Calculated properties

According to optB86b-vdW on r2SCAN geometries, a substitutional Ni impurity at the Ti site (Ni_Ti) in titanium carbide (TiC) (Fm-3m) (remark: not checked against measurements) has a dissolution energy of Ni with elemental bulk Ni and Ti as reference states of 4.77 eV.

According to r2SCAN+rVV10, pyridine adsorbed on fluorinated bixbyite Y2O3(111), with 3.1 bridging F per nm² (coverage 0.52 per nm², intact) has a minimum N-Y distance between adsorbate N and surface Y of 2.66 Å.

According to r2SCAN-D4/SMD//B3LYP-D4, the aqueous-phase reaction between HF and Si(GeH3)2(SiH3)(SiH2OH) forming SiH2F(OH) and SiH(GeH3)2(SiH3) (undissociated molecules at 1 mol/L in pure water, no explicit solvent) (remark: checked against only a few measurements; the continuum hydrates HF too weakly) has a free energy of reaction ΔGr (T = 25 °C) of -131.2 kJ/mol.

At the r2SCAN on r2SCAN+rVV10 geometries level, a surface Mo atom (bonded to 10 Mo, and to Cl and Mo of the adsorbate; level with the adsorbate-free surface's top heavy atom; one of 2 alike) beside intact adsorbed MoCl5 on bare Mo(110) slab (coverage 0.89 per nm²) (remark: may be in another magnetic state; at best metastable, as a reacted form is lower) shows a ground-state QTAIM charge of Mo of 0.15 e and a QTAIM charge of Mo in the presence of the core hole, including the hole's charge of -0.31 e.

According to ωB97X-D3(BJ), a ligand-transfer intermediate in the gas-phase reaction TaI5 + AlCl3 → TaClI4 + AlCl2I (singlet, with both the old and the new bonds) has a distance between the Al and I atoms that become bonded in the reaction of 2.56 Å and an aluminum-iodine bond order from Mayer analysis for the bond that the reaction forms of 0.73.

At the transition-state theory on r2SCAN+rVV10 level, the reaction O-H* + Hf(NO3)4 → O-Hf(NO3)3* + HNO3 on amorphous TiO2 with 4.1 OH/nm² (1.46 nm² cell, gas at 10 Pa) (remark: not checked against measurements; one patch of a glass that a learned potential made) shows an Ea for desorption of the gaseous product (Arrhenius, 250 °C) of 0.90 eV, a log10 of the pre-exponential of the product desorption step in s⁻¹ at 250 °C of 18.2 and a decadic logarithm of the rate constant for release of the gaseous product from the surface in s⁻¹ at 250 °C of 9.6.

At the transition-state theory on rev-vdW-DF2//r2SCAN+rVV10 level, the reaction OH* + Hthd → thd* + H2O (Hthd = 2,2,6,6-tetramethyl-3,5-heptanedione (enol)) on amorphous HfO2 with 6.7 OH/nm² (2.39 nm² cell, gas at 10 Pa) (remark: not checked against measurements; one patch of a glass that a learned potential made; other bonds change too; with estimated vibrations) shows an Ea for desorption of the gaseous product (Arrhenius, 250 °C) of 0.75 eV and a decadic logarithm of the rate constant for release of the gaseous product from the surface in s⁻¹ at 250 °C of 8.5.

According to RPBE//rev-vdW-DF2, the decomposition CH3NCH* → CH2NCH* + H* over Si-terminated IrSi(011), indexed with b < a < c has an ETS − EIS, with the adsorbed reactant as initial state of 1.55 eV.

At the r2SCAN + Boltzmann transport with a constant mean free path level, scandium iridium boride (ScIr3B) (Pm-3m) (r2SCAN structure) (remark: this method missed its lab check) shows an ordinary low-field Hall coefficient RH at 295 K (negative for electrons) of 0.377 ×10⁻¹⁰ m³/C.

At the LDA level, Al,F-codoped polar orthorhombic Hf0.5Zr0.5O2 (Pca2₁) with Al on 12.5% of cation sites and F on 6.25% of anion sites (stress-free, one quasi-random Hf14Zr14Al4O60F4 cell) (remark: not checked against measurements; a more distorted form of the stress-free polar phase is lower) shows a tr(ε∞)/3 of 4.97.

According to PBEsol, the polar Pca2₁ phase of Hf0.5Zr0.5O2 with 6.25 cat.% Ce ((111) film at -3% biaxial strain, one quasi-random Hf15Zr15Ce2O64 cell) (remark: not checked against measurements) has a mean strain-clamped static permittivity, electronic plus ionic of 24.7, a κ along the surface normal of the film (static, fixed strain) of 26.6, a tr(ε∞)/3 of 5.51, a clamped static relative permittivity along a (long axis) of 21.0, a low-frequency dielectric constant along [010], clamped cell of 25.9 and an ε33^S (static, polar axis c) of 27.2.

At the LAK on r2SCAN geometries level, a Zn atom (bonded to 4 O; 3.20 Å from the defect) at an O vacancy holding one H (charge +1; as H on metal; the missing O was bonded to 2 Ga and 2 Zn; nearest metals Ga at 1.8 Å, Zn at 2.1 Å, Ga at 2.4 Å, Zn at 2.6 Å and Ga at 3.4 Å) in amorphous oxide of Ga and Zn in the atomic ratio 2:1 (remark: such values missed their lab check; a learned potential made the glass) shows a nuclear quadrupole coupling constant C_Q of ⁶⁷Zn of 33.3 MHz.

According to r2SCAN ΔSCF on r2SCAN+rVV10 geometries, a C atom (in CH2O2; bonded to H and 2 O, and to C of the surface) of reacted HCOOH (turned into C2H5O2 (with CH3 from the slab, on Si)) on amorphous SiO2 surface at a coverage of 4.1 Si-CH3 groups per nm² (coverage 0.69 per nm²) (remark: not checked against measurements; one small patch, and a learned potential made the glass; other products may be lower) has a C 1s binding energy shift vs. gaseous HCOOH (reference C bonded to H and 2 O) of -2.47 eV, an initial-state part of the C 1s shift (relative to C bonded to H and 2 O in gaseous HCOOH) of -0.79 eV and a final-state (screening) part of the C 1s shift (relative to C bonded to H and 2 O in gaseous HCOOH) of -1.68 eV.

At the ωB97M-V//ωB97X-D3(BJ) level, gaseous PbO (name: lead monoxide) shows a ground-state 2S + 1 value of 1.

According to r2SCAN, a free-standing (0001) slab, 4.12 nm thick, of tungsten carbide (WC) (P-6m2) (29 atomic layers, both faces W-terminated, 300 K, current along [11-20]) (remark: not checked against measurements) has a conductance per unit width in the ballistic limit (Fermi energy shifted by -0.2 eV) of 20.0 G₀/nm, a conductance per unit width in the ballistic limit (Fermi energy shifted by -0.1 eV) of 17.7 G₀/nm, a conductance per unit width in the ballistic limit (Fermi energy shifted by +0.1 eV) of 13.5 G₀/nm and a conductance per unit width in the ballistic limit (Fermi energy shifted by +0.2 eV) of 11.6 G₀/nm.

According to HSE06, Se on O's site in monoclinic ZrO2 (P21/c) (in its lowest form at each charge) (remark: not checked against measurements) has a trap level Et − Ev (0/2+) of 2.41 eV, a shift per unit pressure of the (+2/0) defect level measured from the valence band edge, ET − EV of -18 meV/GPa and a pressure coefficient of EC − ε(+2/0) of 15 meV/GPa.